According to transition-state theory on optB88-vdW//r2SCAN+rVV10 (no better than guessing on published processes), the initial uptake of tricarbonyl(trimethylenemethane)ruthenium after the inhibitor 3-hexyne (100 Pa; a layer with a one-molecule gap in each cell wherever it stays) on clean ruthenium (0001) versus OH-terminated amorphous Ta2O5 (4.7 OH/nm²) (P_prec = 10 Pa) (remark: r2SCAN+rVV10 missed its lab check on sticking probabilities; first steps on ideal surfaces, not a film's selectivity; one patch of a glass that a learned potential made; the limits are for a further step that takes 1 s or no time; the slab has a lower form; this approach missed its lab check on selectivity; uptake on Ru(0001) is rough; uptake on Ta2O5 may be too low) has a lower limit of log10 r_uptake(Ru(0001)) − log10 r_uptake(Ta2O5) at 150 °C of -9.9, a lower limit of log10 r_uptake(Ru(0001)) − log10 r_uptake(Ta2O5) at 250 °C of -8.1, a lower limit of log10 r_uptake(Ru(0001)) − log10 r_uptake(Ta2O5) at 350 °C of -6.9, an upper bound of log_10(r_Ru(0001)/r_Ta2O5), r = uptake rate, at 150 °C of -8.0, an upper bound of log_10(r_Ru(0001)/r_Ta2O5), r = uptake rate, at 250 °C of -4.0 and an upper bound of log_10(r_Ru(0001)/r_Ta2O5), r = uptake rate, at 350 °C of -2.0.